First-principles data

At the GGA-PBEsol level, silicon-site phosphorus (site 1 of 5) in CSi9 (space group I-4m2, no. 119) (1 in 45) shows a DOS near E_F (about ±0.4 eV) of 0.104 states/eV per atom.

According to r²SCAN, HfTiMoN3 (hafnium titanium molybdenum nitride) (space group Pm, no. 6) has a DOS near E_F (about ±0.4 eV) of 0.281 states/eV per atom.

At the GGA-PBE level, WAu (space group Pm-3m) shows a DOS near E_F (about ±0.4 eV) of 1.197 states/eV per atom and a ΔH_mix from the Im-3m end members Au and W of 781.4 meV per atom.

According to r2SCAN+rVV10, PbCd2Sn2S5 (space group I4/mmm) has a DOS near E_F (about ±0.4 eV) of 0.049 states/eV per atom.

According to PBE+D3(BJ), bismuth-site lead in Cu-Al-Zn-Bi compound Cu12AlZnBi2 (space group P-6m2, no. 187) (25% Pb) has a DOS near E_F (about ±0.4 eV) of 0.303 states/eV per atom.

At the LAK level, the Ta-Nb-Mo-Al compound TaNbMo2Al12 (space group Pmmm, no. 47) shows a DOS near E_F (about ±0.4 eV) of 0.357 states/eV per atom.

At the GGA-PBE level, V2S2SeTe (space group P3m1) shows a DOS near E_F (about ±0.4 eV) of 0.618 states/eV per atom, a spin polarisation near the Fermi level of -25.56 % and a largest on-site spin moment of 0.852 Bohr magnetons.

According to GGA-PBE, Al substituting for Re in PbRe2O6 (space group R-3m) (1 in 6) has a DOS near E_F (about ±0.4 eV) of 0.312 states/eV per atom.